Calculated properties

We ran r2SCAN on HSE06 geometries on a lanthanum–titanium defect pair (La$_\text{Zr}$–Ti$_\text{Zr}$) in monoclinic ZrO$_2$ (charge -2, spin 1/2, about C1 symmetry, nucleus: Zr with 7 O at 2.05 to 2.32 Å, 3.55 Å from the atom with the most spin) and found that its integrated spin magnetization in the atom's Voronoi volume is 0.006 electrons.
We ran G0W0@ωB97X-D3(BJ)//ωB97X-D3(BJ) on gaseous GaMe(hfac) (name: (hexafluoroacetylacetonato)(methyl)gallium) (remark: not checked against measurements) and found that its BE of occupied level 19 (levels counted from the highest, degeneracies grouped) is 17.1 eV, its BE of occupied level 20 (levels counted from the highest, degeneracies grouped) is 18.2 eV, its BE of occupied level 21 (levels counted from the highest, degeneracies grouped) is 18.7 eV, its BE of occupied level 22 (levels counted from the highest, degeneracies grouped) is 19.9 eV, its BE of occupied level 23 (levels counted from the highest, degeneracies grouped) is 20.8 eV and its BE of occupied level 24 (levels counted from the highest, degeneracies grouped) is 21.7 eV.
When migration of the C atom from a deeper site toward the Sc-terminated (010) surface of ScSi (axes c < a < b, 1.7 C atoms/nm², from its most stable site 2.15 to 4.3 Å deep to that up to 2.15 Å deep) is calculated with r2SCAN+rVV10 on rescaled rev-vdW-DF2 geometries (remark: not checked against measurements; run without spin, though it may be magnetic), the overall energy barrier without zero-point correction is 1.63 eV.
We ran RPBE on VC [Fm$\bar{3}$m, no. 225] (under [111] uniaxial tensile stress) and found that its true stress σ at a tensile strain of 1% is 4.53 GPa, its true stress σ at a tensile strain of 2.5% is 11.3 GPa, its true stress σ at a tensile strain of 5% is 21.9 GPa and its true stress σ at a tensile strain of 7.5% is 31.8 GPa.
We ran DFT (r2SCAN) on Si on B's site next to a vacancy of B in h-BN [P63/mmc] (at the measured lattice, charge 0) (remark: such values missed their lab check) and found that its N 1s E$_B$(defective) − E$_B$(pristine) in the initial-state picture for an atom 0.9 Å from the defect centre is 2.77 eV, its N 1s E$_B$(defective) − E$_B$(pristine) in the initial-state picture for an atom 1.9 Å from the defect centre is 1.28 eV, its N 1s E$_B$(defective) − E$_B$(pristine) in the initial-state picture for an atom 2.0 Å from the defect centre is 0.14 eV, its N 1s E$_B$(defective) − E$_B$(pristine) in the initial-state picture for an atom 2.2 Å from the defect centre is 1.89 eV, its N 1s E$_B$(defective) − E$_B$(pristine) in the initial-state picture for an atom 2.8 Å from the defect centre is -0.46 eV and its N 1s E$_B$(defective) − E$_B$(pristine) in the initial-state picture for an atom 3.3 Å from the defect centre is -0.34 eV.
We ran ωB97M-V/C-PCM//B3LYP-D4 on the breaking of the Si-N bond by H$_2$PO$_4$⁻(aq) in SiN_x modeled as the cluster Si(NH$_2$)F$_2$-NHSiH$_3$ (3 added explicit waters, c(etchant) = 1 mol/L, associative path instead of the lowest path located) (remark: this method missed its lab check; the vibrations don't confirm a saddle; ωB97M-V's Si-N barriers are far below those from measured etch rates) and found that its ΔG‡ at 25 °C (maximum rise in G from the reactants or any prior minimum) is 42.9 kJ mol⁻¹.
When a sulfur interstitial (S$_\text{i}$) in ScAl [Pm$\bar{3}$m, no. 221] (lowest-energy site, S coordinated by 2 Al and 4 Sc, relative to gas-phase S$_2$) is calculated with RPBE on rescaled r2SCAN geometries (remark: not checked against measurements), the solution energy E$_{sol}$ excluding zero-point energy is -0.69 eV and the E$_{sol}$ incl. r2SCAN ZPE is -0.64 eV.
We ran r2SCAN+rVV10 on strontium substituting for antimony (Sr$_\text{Sb}$) in BiSbTe$_3$ [P2/m, no. 10] (atomically ordered alloy) and found that its Bader charge of the Sr atom in charge state -1 is 1.42 e.
When H interstitial near the GeO$_2$–Ge(110) interface (within amorphous GeO$_2$, 1.3 Å off interface 2, attached to 1 O in charge state q = +1, to 1 O in charge state q = -1) is calculated with TASK (remark: one site in one model; its rebonding leaves an atom further out short of a bond; the H stays a proton, with its electrons on the stack's own atoms; its depth differs with its charge; the same calculation in HSE06 missed its lab check), the U_eff (q = 0) is 0.24 eV.
When a Ga atom (bonded to 4 O; 3.90 Å from the defect) at interstitial H (charge -1; as H on metal; nearest metals Ga at 1.7 Å, Ga at 1.8 Å, Ga at 2.8 Å, Ga at 3.0 Å and Ga at 3.6 Å) in amorphous Ga-Zn-O with Ga:Zn = 5:1 is calculated with DFT (r2SCAN) (remark: not checked against measurements; a learned potential made the glass; usually not the lowest form at this charge; includes a lasting rearrangement of the glass; without the cell's charged background, about 0.2 eV higher per unit of positive charge; with the core hole its sign may differ), the initial-state gallium 1s core-electron binding energy minus its mean value in the film without defects is 0.36 eV and the ΔE$_B$(Ga 1s, initial state) with respect to the same site in the defect-free cell is 0.01 eV.
We ran DFT (r2SCAN) on an O atom (bonded to 2 In and 2 Zn; 3.61 Å from the defect) at interstitial H (charge +1; as a hydroxyl; nearest metals Ga at 2.2 Å, Zn at 2.4 Å, Zn at 2.6 Å, Ga at 2.9 Å and In at 2.9 Å) in amorphous 2:1:3 indium-gallium-zinc oxide (remark: not checked against measurements; a learned potential made the glass; without the cell's charged background, about 0.2 eV higher per unit of positive charge; with the core hole its sign may differ) and found that its initial-state oxygen 1s core-electron binding energy minus its mean value in the film without defects is 0.21 eV and its ΔE$_B$(O 1s, initial state) with respect to the same site in the defect-free cell is 0.05 eV.
We ran LAK on r2SCAN geometries on a Ga atom (bonded to 4 O; 2.42 Å from the defect) at an O vacancy (charge +2; the missing O was bonded to 2 Ga and 1 Zn; nearest metals Ga at 2.3 Å, Zn at 2.3 Å, Ga at 2.4 Å, Ga at 3.1 Å and Ga at 3.4 Å) in amorphous Ga-Zn oxide (Ga:Zn = 2:1) (remark: such values missed their lab check; a learned potential made the glass) and found that its C_Q (e²qQ/h) of ⁷¹Ga is 13.2 MHz.
When Hf$_{0.5}$Zr$_{0.5}$O$_2$ (polar orthorhombic, No. 29) doped with Mg and Nb on 6.25% and 12.5% of the cation sites respectively (zero stress, single Hf$_{13}$Zr$_{13}$Nb$_4$Mg$_2$O$_{64}$ SQS, homogeneous polarization switching via the tetragonal phase) is calculated with r2SCAN+rVV10 (remark: this method missed its lab check; the tetragonal structure is distorted; real films switch at far lower fields), the ideal coercive field from the steepest point of the switching energy profile, forward is 9.3 MV/cm and the ideal coercive field from the steepest point of the switching energy profile, backward is 12.1 MV/cm.
We ran r2SCAN + harmonic transition-state theory on oxygen vacancy near the Al$_2$O$_3$/GaN(0001) interface (1.7 Å into the amorphous Al2O3 from interface 2, the N face, (000-1), of GaN against Al2O3, total charge +1, reaction: H in the O vacancy → the vacancy + H on a nearby anion) (remark: one path at one site in one model; only H's modes are counted, with one too many at the saddle; no tunnelling; not checked against measurements) and found that its KIE (k$_H$/k$_D$) of the forward reaction at 125 °C is 0.4, its KIE (k$_H$/k$_D$) of the forward reaction at 400 °C is 0.6, its k$_H$/k$_D$ for the reverse reaction at 125 °C is 1.2 and its k$_H$/k$_D$ for the reverse reaction at 400 °C is 1.1.
We ran r2SCAN+rVV10 on the reaction O-H* + SiH3Cl → O-SiH3* + HCl (first ligand exchange) on α-Al$_2$O$_3$(0001) hydroxylated to 15.3 bridging OH/nm² (simulation box cross-sectional area: 1.37 nm2) and found that its μ$_{after}$ − μ$_{before}$ for the surface in this step (per cell, outward component, without any gaseous product) is -0.18 e Å.
We ran RPBE//rev-vdW-DF2 on the reaction CoCp2(g) + 4 SiH3Cl(g) → CoSi2(s) + 2 SiCl2(g) + 5 C2H2(g) + 6 H2(g) (remark: this method missed its lab check, putting depositions too far uphill) and found that its ΔE$_{el}$ for the reaction is 10.43 eV, its reaction free energy at 200 °C with each gas at 1 bar is 4.39 eV, its reaction free energy at 300 °C with each gas at 1 bar is 3.28 eV and its reaction free energy at 400 °C with each gas at 1 bar is 2.15 eV.
We ran HSE06 on r2SCAN geometries on an O atom (bonded to 3 Ga; 2.78 Å from the defect) at an O vacancy holding two H (charge +2; as one H on metal and a hydroxyl; the missing O was bonded to 2 Ga and 1 Zn; nearest metals Ga at 1.5 Å, Zn at 2.4 Å, Ga at 2.5 Å, Zn at 3.1 Å and Zn at 3.3 Å) in amorphous Ga-Zn-O with Ga:Zn = 1:1 (remark: such values missed their lab check; a learned potential made the glass) and found that its nuclear quadrupole coupling constant C_Q of ¹⁷O is 6.24 MHz.
We ran DFT (r2SCAN) on an O atom (bonded to 3 Ga; 3.85 Å from the defect) at interstitial H (charge -1; as a hydroxyl; nearest metals Ga at 2.3 Å, Ga at 2.7 Å, Ga at 2.7 Å, Ga at 2.7 Å and In at 2.8 Å) in amorphous In-Ga-O with In:Ga = 1:5 (remark: such values missed their lab check; a learned potential made the glass; metals trap two of the electrons, and in HSE06 such forms are almost never as stable as charge +1; includes a lasting rearrangement of the glass) and found that its nuclear quadrupole coupling constant C_Q of ¹⁷O is 4.44 MHz and its η$_Q$ is 0.88.
When a nitrogen–tin defect pair (N$_\text{O}$–Sn$_\text{Ga}$) in monoclinic Ga$_2$O$_3$ (lowest-energy configuration for each charge state) is calculated with DD-r2SCAN (remark: not checked against measurements), the relaxation volume of the defect with charge 0 is 8.9 Å3, the dE_f/dε for biaxial strain in the (001) plane, tension positive, q = 0 is -163 meV/% and the slope of defect formation energy vs. axial tensile strain, uniaxial stress in the [100] direction, q = 0 is -44 meV/%.
We ran r2SCAN on r2SCAN+rVV10 geometries on an N atom (bonded to 2 C and Ta; one of 3 alike) of intact adsorbed Ta(NMe2)5 on dried amorphous SiO2, with strained, exposed Si and 1.4 free OH per nm² (coverage 0.69 per nm²) (remark: one small patch, and a learned potential made the glass; the surface is metastable, as it has a lower form; at best metastable, as a reacted form is lower) and found that its N Bader charge (ground state) is -1.25 e, its Bader charge of N with the core hole (hole charge included) is -1.19 e, its adsorbate Bader electron gain in the core-hole state (overstates charge transfer) is 0.11 and its initial-state N 1s CLS range over like atoms (max − min) is 0.20 eV.
When an O atom (neighbours Ga at 1.81 Å (which has 4 O), Zn at 1.92 Å (4 O), Zn at 1.97 Å (4 O)) in amorphous 1:3:6 indium-gallium-zinc oxide (pristine structure from quench run 8) is calculated with LAK ΔSCF on r2SCAN geometries (remark: not checked against measurements; a learned potential made the glass), the O 1s core-level binding energy shift relative to the O average in the defect-free film is -0.12 eV.
When the reaction AsH2* → AsH* + H* (decomposition of an adsorbed fragment; the group's H moves to a surface Sb atom that is three or more bonds from its site, and its As atom bonds to a surface Ga atom that is two bonds from its site) at two bonded surface atoms (Ga-AsH2 and Sb-H) on otherwise bare GaSb(110) (slab model with a 1.58 nm² lateral cell) is calculated with HSE06-D3(BJ)//r2SCAN+rVV10 (remark: not checked against measurements; the surface rearranged as it relaxed), the ΔE$_{rxn}$ is 1.39 eV and the ΔE$_r$ to the product at the lowest-energy site found is 0.39 eV.
We ran ωB97M-V//ωB97X-D3(BJ) on the gas-phase dissociation BMe3(SMe2)⁺ → BMe3⁺ + Me2S (remark: not checked against measurements) and found that its E$_{diss}$ at 0 K is 1.63 eV.
When Ru on Si's site in 3C-SiC [F-43m] (3C polytype, charge +1, spin 1/2, about D2d symmetry, nucleus: Si with 4 C at 1.88 to 1.89 Å, 5.35 Å from the atom with the most spin, mean of 4 alike) is calculated with PBEsol on HSE06 geometries, the integrated spin magnetization in the atom's Voronoi volume is 0.001 electrons.
We ran PBE0-D3(BJ)/SMD//B3LYP-D4 on the H$_3$PO$_4$-assisted aqueous hydrolysis of the Si-Si bond of SiH(OH)-Si on a cage edge, in a ten-atom silicon cluster model capped with H mimicking a (100) face (with 3 extra explicit water molecules and 1 M etchant, via an associative route) (remark: this method missed its lab check; the change with temperature is unreliable) and found that its log10 of the reaction rate per bond in 1/s from the Eyring equation at 80 °C with 1 M etchant is -2.9 and its log10 of the reaction rate per bond in 1/s from the Eyring equation at 160 °C with 1 M etchant is -2.1.
We ran optB88-vdW on rev-vdW-DF2 geometries on an ordered monolayer of the phosphonic acid C6H7O3P (R-PO(OH)2 → RPO3H* + H*, R = phenyl, H* on a surface anion) on bare tetragonal SrTiO3(001), TiO2-ended (4.95 molecules per nm², 3 per cell) (remark: this kind of calculation missed its lab check; such changes were mostly too negative; not every molecule is bonded to the surface; protons moved, so the layer isn't quite the equation's product) and found that its Φ$_{coated}$ − Φ$_{uncoated}$ (step in E$_{vac}$ at zero band bending) is -1.11 eV.
When one HF molecule in GeS$_2$ in the amorphous state (saddle point at a single cell's diffusion bottleneck, whose center is 2.71 Å from the closest atom of the guest-free glass, closest contact d(H–S) = 2.42 Å) is calculated with r2SCAN+rVV10 (remark: a learned potential made the glass), the highest harmonic vibrational wavenumber of the guest in the rigid glass is 3870 cm⁻¹, the 2nd highest harmonic frequency from the guest-only partial Hessian is 350 cm⁻¹, the harmonic wavenumber ν̃ of the 3rd highest guest mode in a rigid glass matrix is 160 cm⁻¹, the 4th highest harmonic frequency of the guest (host atoms fixed) is 110 cm⁻¹ and the 5th highest harmonic frequency of the guest (host atoms fixed) is 80 cm⁻¹.
We ran RPBE + defect scattering theory on a carbon–vacancy defect pair (C$_\text{i}$–V$_\text{Re}$) in Al$_6$Re [Cmcm, no. 63] (remark: not checked against measurements; only the initial slope, as a whole at.% may add far less; a host atom left its site as it relaxed; may depend on the cell's size) and found that its direction-averaged residual resistivity per atomic percent in the dilute limit is 189 μΩ cm per at.%.
When an added argon atom in amorphous W$_2$N (in one cell, at the most stable site, with nearby atoms N 2.64, N 2.66, N 2.69, W 2.75, W 2.83, N 2.85, N 2.88, N 2.89, W 2.90, W 3.01, W 3.30, W 3.32, W 3.43, W 3.50 Å away) is calculated with DFT (r2SCAN) (remark: a most stable site has a host atom moved to another place, and a lower one may have been missed; a learned potential made the glass), the Bader effective charge of Ar is -0.09 e, the partial atomic volume Ω_Ar (rough estimate) is 15.7 Å3 and the maximum host-atom displacement (N atom) is 1.98 Å.
When C-on-O substitutional defect near the amorphous HfO$_2$/amorphous InGaZnO$_4$ heterointerface (3.7 Å deep in a-InGaZnO$_4$, measured from interface 2) is calculated with DFT (r2SCAN) (remark: one site in one model; a metastable level in HSE06; the glass itself may hold the carrier; includes a wider rearrangement of the stack; an unsure charge correction; the same calculation in HSE06 missed its lab check), the (+5/+4) charge transition level above the a-InGaZnO$_4$ VBM is 0.31 eV.
When an O atom (bonded to 1 In and 3 Zn; 3.16 Å from the defect) at interstitial H (charge -1; as a hydroxyl; nearest metals Zn at 2.6 Å, In at 2.7 Å, Ga at 2.8 Å, Zn at 2.8 Å and In at 2.8 Å) in amorphous 5:1:6 indium-gallium-zinc oxide is calculated with DFT (r2SCAN) (remark: not checked against measurements; a learned potential made the glass; it may ionize in a larger cell; metals trap two of the electrons, and in HSE06 such forms are almost never as stable as charge +1; without the cell's charged background, about 0.2 eV higher per unit of positive charge; with the core hole its sign may differ), the initial-state oxygen 1s core-electron binding energy minus its mean value in the film without defects is 0.28 eV and the ΔE$_B$(O 1s, initial state) with respect to the same site in the defect-free cell is 0.08 eV.
We ran r2SCAN ΔSCF on r2SCAN+rVV10 geometries on a C atom (in C7H11NTi; bonded to 3 H and N; one of 2 alike) of the adsorbed product of the step O-H* + O-Ti(C5H5)(NMe2)2* → (O)2Ti(C5H5)(NMe2)* + HNMe2 (earlier: TiCp(NMe2)3 binds at O-H and loses NMe2 as HNMe2) on hydroxylated anatase TiO$_2$(001) surface (4.7 terminal OH/nm²) (coverage = 0.78/nm2) (remark: its lab check passed, but had no case like this; the real surface's full reconstruction is left out; the product may have lower forms) and found that its C 1s BE (vs. E$_{vac}$ of the adsorbate-free surface, one-point calibration to experiment) is 290.61 eV.